With RPBE//r2SCAN+rVV10, we obtain for the removal of one surface atom as ZnF2(g) on rearranged configuration of the OH-covered amorphous InGaZnO4 surface after exchange of 6.9 OH groups per nm² for F (1.16 nm² cell) (remark: not checked against measurements; an upper bound; one patch of a glass that a learned potential made) a removal energy (at the easiest site found, with any ligands taken from the surface) of 2.33 eV.
With r2SCAN+rVV10, we obtain for the removal of one surface atom as RuF4(g) on Ru(0001) surface carrying 5.3 adsorbed fluorine atoms per nm², with no termination before adsorption (0.76 nm² cell) (remark: not checked against measurements; an upper bound) a removal energy (at the easiest site found, with any ligands taken from the surface) of 7.29 eV.
With RPBE//r2SCAN+rVV10, we obtain for the removal of one surface atom as H2O(g) on (010) surface of β-Ga2O3, hydroxylated with 5.8 terminal and 5.8 bridging OH groups per nm², following adsorption of 4.4 HF per nm² (1.37 nm² cell) (remark: not checked against measurements; an upper bound) a removal energy (at the easiest site found, with any ligands taken from the surface) of 0.57 eV.
With r2SCAN+rVV10, we obtain for the removal of one surface atom as Ge(g) on N adsorbed on clean Ge(100)-p(2×2) with tilted dimers, 12.5 atoms/nm² (1.28 nm² cell) (remark: not checked against measurements; a rebuilt layer, which a real surface needn't reach; an upper bound) a removal energy (at the easiest site found, with any ligands taken from the surface) of 4.26 eV.